Simulation summary

Q: What does r²SCAN+rVV10 give for Cs$_{3}$La$_{3}$ZrSe$_{8}$ (space group R$\bar{3}$m)?
A: The electron eff. mass (ab plane) is 0.60 m_e and the effective mass of electrons along the crystallographic c axis is 1.4 m_e.

Q: What does r²SCAN+U+rVV10 give for Tl2MoI2Cl4 (space group C2/m)?
A: The m$_{e}$*[010] is 1.4 m_e and the effective mass of electrons along the crystallographic c axis is 2.0 m_e.

Q: What does r²SCAN+U give for Li$_{4}$Mn$_{5}$O$_{10}$ (space group P$\bar{1}$)?
A: The electron effective mass at 10° from the normal to the ab plane is 1.6 m_e, the electron effective mass in a direction tilted 16 degrees from the a axis is 1.9 m_e and the effective electron mass at 16° to the b* axis is 4.4 m_e.

Q: What does r²SCAN+rVV10 give for RbInBiH (space group R3m)?
A: The electron eff. mass (ab plane) is 0.025 m_e and the effective mass of electrons along the crystallographic c axis is 0.33 m_e.